First-principles data

formula, symmetry, system, method, remark, result
KNa2AsS4, "I-42m, tetragonal", "V_As⁰ defect, 32 atoms per supercell, pure elements as reference", SevenNet-l3i5 (machine-learned potential), -, defect formation energy 3.8 eV
Ca2TiSiSe2O12, "C2, monoclinic", -, r²SCAN, -, energy of mixing from CaTiSeO6 and CaSiSeO6 in the P312 structure 5.695 meV/atom
ZrNH, P4/nmm, -, MS0, -, median energy of the optical transitions 5.747 eV
strontium yttrium selenide (Sr4YSe5), "I4/m, tetragonal", "Sr_i⁰ defect, 30 atoms per supercell, pure elements as reference", LDA, doubtful: it includes the strain energy of another functional's geometry, defect formation energy 3.4 eV